Calculated properties

According to r²SCAN, BeWN₂ [R3m] has a density of 10.34 g cm⁻³, a formation energy with respect to competing phases of -89 meV/atom and an atomization energy per atom of 6.25 eV atom⁻¹.

At the r²SCAN level, KAgFe2S4 [Pc] shows a density of 3.46 g cm⁻³, a formation energy with respect to competing phases of 61 meV/atom and an atomization energy per atom of 3.79 eV atom⁻¹.

At the r²SCAN level, Ta₂RuAu [Pmm2] shows a density of 16.43 g cm⁻³, a formation energy with respect to competing phases of 83 meV/atom, an atomization energy per atom of 6.61 eV atom⁻¹ and an electronic density of states at the Fermi level N(E_F) of 0.74 per eV per atom.

At the r²SCAN level, ScTa₃ [P4/mmm] shows a density of 12.32 g cm⁻³, a formation energy with respect to competing phases of 45 meV/atom, an atomization energy per atom of 6.94 eV atom⁻¹ and an electronic density of states at the Fermi level N(E_F) of 1.21 per eV per atom.

According to r2SCAN+rVV10, LaTeSO6 [C2/m] has a density of 4.82 g cm⁻³, a formation energy with respect to competing phases of 75 meV/atom and an atomization energy per atom of 5.09 eV atom⁻¹.

At the r²SCAN level, LiAgVO₄ [Imma] shows a density of 4.74 g cm⁻³, a formation energy with respect to competing phases of 81 meV/atom and an atomization energy per atom of 4.72 eV atom⁻¹.

At the r2SCAN+rVV10 level, Ge₂Te [P-3m1] shows a density of 5.72 g cm⁻³, a formation energy with respect to competing phases of 15 meV/atom, an atomization energy per atom of 3.57 eV atom⁻¹ and an electronic density of states at the Fermi level N(E_F) of 0.09 per eV per atom.

At the r2SCAN+U+rVV10 level, Sn₃VO₅ [C2/m] shows a density of 6.01 g cm⁻³ and a formation energy with respect to competing phases of 74 meV/atom.

According to r2SCAN+U, Mg₂MoO₅ [P-1] has a density of 4.36 g cm⁻³.

At the r²SCAN level, NiAlSi [P-62m] shows a density of 4.95 g cm⁻³, a formation energy with respect to competing phases of 154 meV/atom, an atomization energy per atom of 4.68 eV atom⁻¹ and an electronic density of states at the Fermi level N(E_F) of 0.30 per eV per atom.

At the r²SCAN level, V₄Mn [I4/m] shows a density of 6.81 g cm⁻³, a formation energy with respect to competing phases of 16 meV/atom, an atomization energy per atom of 4.46 eV atom⁻¹ and an electronic density of states at the Fermi level N(E_F) of 0.94 per eV per atom.

At the r²SCAN level, La₂IrO₄ [C2/m] shows a density of 8.30 g cm⁻³, a formation energy with respect to competing phases of 452 meV/atom, an atomization energy per atom of 6.18 eV atom⁻¹ and an electronic density of states at the Fermi level N(E_F) of 0.04 per eV per atom.

At the r²SCAN level, InTiN₂ [P4/nmm] shows a density of 5.00 g cm⁻³, a formation energy with respect to competing phases of 110 meV/atom, an atomization energy per atom of 5.09 eV atom⁻¹ and an electronic density of states at the Fermi level N(E_F) of 0.33 per eV per atom.

At the HSE06 level, NaOsWO₆ [R3] shows a density of 7.49 g cm⁻³.

At the r²SCAN level, TaSbAs [C2/m] shows a density of 10.12 g cm⁻³, a formation energy with respect to competing phases of 138 meV/atom, an atomization energy per atom of 4.74 eV atom⁻¹ and an electronic density of states at the Fermi level N(E_F) of 0.05 per eV per atom.

At the r²SCAN level, Li₂AlBO₄ [I-4] shows a density of 2.79 g cm⁻³, a formation energy with respect to competing phases of 41 meV/atom and an atomization energy per atom of 5.76 eV atom⁻¹.